At the LDA level, LaGa3Al4 in P4/mmm shows a formation energy from the elements of -0.26 eV atom⁻¹.

At the HSE06 level, ScBiS$_3$ in #11 shows a Sc–neighbour distance averaged over the 6 closest atoms of 2.590 Å.

At the PBEsol level, CuRh3Al4 in Pmmm shows a ρ(300 K) of 12.8 uOhm cm.

According to r2SCAN+rVV10, AuTlBr$_4$ in #12 (remark: doubtful) has a m$_h$* (harmonic average over directions) of 1.206 m_e.

According to HSE06, ZrPd$_2$Cd in #225 has a calculated band gap E$_g$ of 0.00 eV.

When La2O3 (P-3m1) is measured, the refractive index is 2. At the HSE06+BSE level, hexagonal La2O3 in P-3m1 (remark: doubtful) shows an exciton binding energy (lowest direct state) of 0.491 eV and a refractive index n at 589 nm with electron-hole interaction of 2.201.

At the r2SCAN level, Cd$_3$In$_3$P$_3$Se$_2$S in #8 shows a maximum zone-centre phonon frequency ω$_{max}$ of the modelled cell of 341.7 1/cm and an enthalpy of mixing ΔH$_{mix}$ from the R3m end members CdInPS and CdInPSe of -0.071 meV/atom.

At the PBEsol+DMFT level, MoOBr4 in P1 shows a max. long-lived d moment (PM state) of 0.000 μ_B and an instantaneous d-shell moment (maximum over sites) of 1.687 μ_B.